Computed values

Hf1 Mg4 N4 (P-43m, #215), C_N, 1 of 16 replaced; MACE-MPA-0 (machine-learned potential); ΔE_sub 3.16 eV
Al1 As2 Ga2 Sb1 (P3m1, #156), (11-20) surface, thickness t = 6.3 Å; DFT-PBEsol; theoretical lowest direct bandgap 0.407 eV
zinc-blende BP (F-43m); hybrid DFT (HSE06); theoretical largest energy gap near the Fermi level 1.974 eV; theoretical ε(lowest unoccupied) − ε(highest occupied) 1.974 eV; vs expt.: band gap = 2.1 eV
Hf1 Pd1 Si1 (Pnma, #62), V_Pd×, relative to the pure elements, supercell of 24 atoms; DFT-PBE; ΔEf 2.71 eV
As1 In2 Sb1 (P3m1, #156), (11-20) surface, thickness t = 8.9 Å; hybrid DFT (HSE06); conduction band minimum below the vacuum level 3.67 eV
C1 N1 Ta1 Ti1 (R3m, #160), (11-20) surface, thickness t = 7.7 Å; DFT (r2SCAN) (remark: doubtful); D(E) averaged from about 0.2 eV below to about 0.2 eV above EF 0.367 states/eV per atom
Mn1 S1 Se1 (P2/m, #10), nanosheet, thickness 1 layer; rev-vdW-DF2; net spin moment 0.90 μB per atom
Cd4 S3 Te1 (R-3m, #166), (11-20) surface, thickness t = 3.9 Å; DFT-PBEsol; surface energy per unit area 0.40 J/m^2